{"compound": "Si (elemental silicon)", "system": "selenium–vacancy pair (Se_Si–V_Si), charge -1, spin 1/2, about Cs symmetry, nucleus: Si with 3 Si at 2.36 to 2.43 Å, with the most spin, mean of 2 alike", "method": "HSE06 hybrid DFT", "remark": "sensitive to the k-mesh; the isotropic part lacks core polarization", "²⁹Si Fermi contact term [MHz]": -494, "axial spin-dipolar term b of the ²⁹Si A-tensor (A∥ = a_iso + 2b) [MHz]": -20.9}